crystal  symmetry  case  functional  remark  result
ordered Cs2AgAs0.5P0.5  Amm2  -  mTASK  -  hole mass (harmonic mean over directions) 1.621 m_e
Li2HgGeS3Se  Cm  -  HSE  doubtful  hole mass (harmonic mean over directions) 0.639 m_e
BiSeI (bismuth selenoiodide)  P21/m  -  mBEEF  -  hole mass (harmonic mean over directions) 2.340 m_e
ZrGeSi2O8  Pm  -  r²SCAN  -  hole mass (harmonic mean over directions) 1.679 m_e
Mg3Zn3S2Se4  Cm  -  r²SCAN  -  hole mass (harmonic mean over directions) 0.560 m_e
ordered Mg0.25Zn0.75S0.75Te0.25  P3m1  -  MS-B86bl  -  hole mass (harmonic mean over directions) 0.311 m_e
CsIO3  R3m  -2.4% biaxial strain in the (0001) plane, other dimensions held  mBJ  -  hole mass (harmonic mean over directions) 0.922 m_e
ordered Cs0.5Na0.5BiTi2O6  Amm2  -1.5% (001) biaxial strain  GGA-PBEsol  doubtful  hole mass (harmonic mean over directions) 1.459 m_e
urea phase IV (CH4N2O)  -  at 1 GPa  rVV10  -  hole mass (harmonic mean over directions) 3.742 m_e
LiSeO4  P-1  -  GGA-PBEsol  doubtful  hole mass (harmonic mean over directions) 5.134 m_e
In3Ga4P6As  R3m  +3% (0001) biaxial strain  r²SCAN  -  hole mass (harmonic mean over directions) 0.385 m_e; energy relative to the unstrained cell 20.87 meV/atom; mean in-plane stress, positive in tension 4.545 GPa
Sr4ZnO5  I4  -  GGA-PBEsol  doubtful  hole mass (harmonic mean over directions) 1.440 m_e
ordered PbZnS1.5Te0.5  Amm2  lattice fixed to that of Pb2Cd2S3Te  GLLB-SC  -  hole mass (harmonic mean over directions) 0.918 m_e
ordered GaP0.875As0.125  Fmm2  -  r²SCAN  -  hole mass (harmonic mean over directions) 0.216 m_e
Cl (chlorine)  Cmce  at 1.5 GPa  r²SCAN  doubtful  hole mass (harmonic mean over directions) 5.078 m_e
BaZrPbO5  C2/c  -1% biaxial strain in the (100) plane  GGA-PBEsol  -  hole mass (harmonic mean over directions) 0.682 m_e; energy relative to the unstrained cell 2.346 meV/atom; mean in-plane stress, positive in tension -1.982 GPa
CSe2  P42/mnm  at 6 GPa  GLLB-SC  doubtful  hole mass (harmonic mean over directions) 0.448 m_e
C18H8N4O2  C2/m  at 4 GPa  r²SCAN  -  hole mass (harmonic mean over directions) 1.614 m_e
CsHg2TlTe4  I222  -  TM  -  hole mass (harmonic mean over directions) 0.569 m_e
C6H11NO2  P-1  -  r2SCAN+D3(BJ)-ATM  doubtful  hole mass (harmonic mean over directions) 4.293 m_e
C7H5N (benzonitrile)  Pc  -  LDA  doubtful  hole mass (harmonic mean over directions) 2.777 m_e
CuNCO  Cm  -  r²SCAN  doubtful  hole mass (harmonic mean over directions) 3.443 m_e
C6H8N3O5Re  P-1  -  rVV10  doubtful  hole mass (harmonic mean over directions) 5.218 m_e
ordered GeS0.75Se0.25  Pmm2  -  rev-vdW-DF2  doubtful  hole mass (harmonic mean over directions) 0.139 m_e
PbSb2O6 (lead metaantimonate)  P-31m  -4.5% equibiaxial strain in (0001), other strain components zero  GGA-PBEsol  -  hole mass (harmonic mean over directions) 0.608 m_e; energy relative to the unstrained cell 71.37 meV/atom; mean in-plane stress, positive in tension -18.58 GPa
Cu6PNbS8  P-4m2  -  r²SCAN  -  hole mass (harmonic mean over directions) 0.970 m_e
ScGa3Al3N7  Cm  uniaxial [010] strain of -3%  GGA-PBEsol  -  hole mass (harmonic mean over directions) 0.953 m_e; energy relative to the unstrained cell 9.268 meV/atom; uniaxial stress, positive in tension -8.756 GPa
La4SnPbO10  P2/m  +4.5% uniaxial strain along [010], other dimensions held  GGA-PBEsol  -  hole mass (harmonic mean over directions) 1.835 m_e; energy relative to the unstrained cell 24.11 meV/atom; uniaxial stress, positive in tension 12.01 GPa
NiTa2Cl12  P-1  -2.4% uniaxial strain along [100]  r2SCAN+rVV10  doubtful  hole mass (harmonic mean over directions) 3.769 m_e
C10H24Cu2N4O8  P-1  at 4 GPa  TPSS  not the ground state; doubtful  hole mass (harmonic mean over directions) 3.192 m_e
ordered CdSe0.125Te0.875  Pmm2  -  LDA  -  hole mass (harmonic mean over directions) 0.131 m_e
C10H7Cl2NO3S  P-1  -  r2SCAN+D3(BJ)  doubtful  hole mass (harmonic mean over directions) 4.664 m_e